Q: What does HSE06 give for the (110) face of Nb2Au3 (I4/mmm, no. 139) (t_film = 4.1 Å) (remark: doubtful: it includes the strain energy of another functional's geometry)?
A: The E_surf is 1.66 J m⁻².

Task: estimate the PET-OMat-S (machine-learned potential) result for the (0001) surface of Rh3Pt (P63/mmc) (8.8 Å film).
Answer: E_surf 1.82 J m⁻²

Task: estimate the LDA result for the (100) face of barium trisulfide (Aea2, no. 41) (t_film = 3.4 Å) (remark: doubtful: it includes the strain energy of another functional's geometry).
Answer: E_surf 0.40 J m⁻²

Q: What does HSE06 give for the (010) surface of MgCdZn3Te5 (Cm) (8.8 Å film)?
A: The E_surf is 0.26 J m⁻².

Q: What does r2SCAN give for the (100) face of orthorhombic bismuth fluoride (t_film = 9.8 Å)?
A: The E_surf is 0.52 J m⁻².

Q: What does PBEsol give for the (110) face of Mo8Ru (I4/mmm, no. 139) (t_film = 13.2 Å)?
A: The E_surf is 3.17 J m⁻².

Task: estimate the r2SCAN+SOC result for the (010) face of TaNbW6 (Imm2, no. 44) (t_film = 6.7 Å) (remark: doubtful: it includes the strain energy of another functional's geometry).
Answer: E_surf 3.45 J m⁻²

Q: What does HSE06 give for the (11-20) face of cadmium(II) oxide (P63/mmc, no. 194) (t_film = 9.6 Å)?
A: The E_surf is 0.83 J m⁻².
In the lab, CdO (Fm-3m) shows a mean surface energy of 0.5 J/m² (rough surface enthalpy from heat of dissolution of powder, heat of solution calorimetry).

Task: estimate the HSE06 result for the (11-20) face of FePtPdNi (R3m, no. 160) (t_film = 6.7 Å) (remark: doubtful: it includes the strain energy of another functional's geometry).
Answer: E_surf 1.62 J m⁻²

Task: estimate the LDA result for the (001) face of Au4Si (C2221, no. 20) (t_film = 11.7 Å) (remark: doubtful: it includes the strain energy of another functional's geometry).
Answer: E_surf 1.19 J m⁻²

Task: estimate the r2SCAN+SOC result for the (010) surface of PtSbSe (Pmn21) (15.5 Å film) (remark: doubtful: it includes the strain energy of another functional's geometry).
Answer: E_surf 1.26 J m⁻²

Q: What does SCAN give for the (11-20) surface of LaLuO3 (P3m1) (5.6 Å film) (remark: doubtful: it includes the strain energy of another functional's geometry)?
A: The E_surf is 1.32 J m⁻².

Task: estimate the HSE06 result for the (001) face of TaNb4Se2S2 (C2/m, no. 12) (t_film = 20.8 Å) (remark: doubtful: it includes the strain energy of another functional's geometry).
Answer: E_surf 0.79 J m⁻²

Q: What does r2SCAN give for the (110) face of Be2SeTe (I-42d, no. 122) (t_film = 9.5 Å)?
A: The E_surf is 0.48 J m⁻².

Task: estimate the r2SCAN+SOC result for the (110) surface of Rh3Pd (P4/mmm) (5.7 Å film) (remark: doubtful: it includes the strain energy of another functional's geometry).
Answer: E_surf 2.34 J m⁻²

Task: estimate the r2SCAN result for the (110) surface of Ta3Nb4 (I4/mmm) (11.6 Å film).
Answer: E_surf 2.37 J m⁻²

Task: estimate the MACE-MPA-0 (machine-learned potential) result for the (110) face of TaPd (P4/nmm, no. 129) (t_film = 4.6 Å).
Answer: E_surf 1.84 J m⁻²

Task: estimate the HSE06 result for the (100) face of InAlS2 (C2, no. 5) (t_film = 5.0 Å) (remark: doubtful: it includes the strain energy of another functional's geometry).
Answer: E_surf 0.08 J m⁻²

Task: estimate the PBEsol result for the (001) face of TaV2Si6 (C222, no. 21) (t_film = 6.4 Å).
Answer: E_surf 2.44 J m⁻²

Task: estimate the PET-OMAD-S (machine-learned potential) result for the (001) face of tellurium (Pm-3m, no. 221) (t_film = 9.7 Å).
Answer: E_surf 0.10 J m⁻²

Q: What does PBEsol give for the (100) face of Ag8Sn3 (C2/m, no. 12) (t_film = 4.5 Å)?
A: The E_surf is 0.97 J m⁻².

Q: What does HSE12 give for the (11-20) face of SrZrPI (R3m, no. 160) (t_film = 4.0 Å) (remark: doubtful: it includes the strain energy of another functional's geometry)?
A: The E_surf is 0.63 J m⁻².

Q: What does PET-OMat-S (machine-learned potential) give for the (001) face of cesium plutonyl chloride (C2/m, no. 12) (t_film = 17.7 Å)?
A: The E_surf is 0.04 J m⁻².

Task: estimate the PBEsol result for the (001) face of FePt2 (I4/mmm, no. 139) (t_film = 17.0 Å).
Answer: E_surf 1.86 J m⁻²

Q: What does r2SCAN+D3(BJ) give for the (001) face of LiInSi2O6 pyroxene (t_film = 5.1 Å)?
A: The E_surf is 1.60 J m⁻².

Task: estimate the r2SCAN+D4 result for the (100) face of LaAgOSe (P4/nmm, no. 129) (t_film = 8.2 Å).
Answer: E_surf 1.01 J m⁻²

Q: What does r2SCAN give for the (001) surface of ScW (P4/nmm) (7.5 Å film)?
A: The E_surf is 0.81 J m⁻².

Q: What does HSE06 give for the (010) surface of KAsF6 (C2/m) (15.4 Å film)?
A: The E_surf is 0.06 J m⁻².

Task: estimate the HSE06 result for the (11-20) face of ZrNb3Al2C2 (P3m1, no. 156) (t_film = 4.7 Å) (remark: doubtful: it includes the strain energy of another functional's geometry).
Answer: E_surf 2.56 J m⁻²

Task: estimate the PBEsol result for the (100) face of Cr2As (P4/nmm, no. 129) (t_film = 5.2 Å) (remark: doubtful).
Answer: E_surf 2.07 J m⁻²

Task: estimate the HSE06 result for the (100) face of La2Zn2In (P4/mbm, no. 127) (t_film = 10.8 Å) (remark: doubtful: it includes the strain energy of another functional's geometry).
Answer: E_surf 0.92 J m⁻²

Task: estimate the mBEEF result for the (010) face of Ta2Mo2C3 (C2/m, no. 12) (t_film = 7.7 Å) (remark: doubtful: it includes the strain energy of another functional's geometry).
Answer: E_surf 3.04 J m⁻²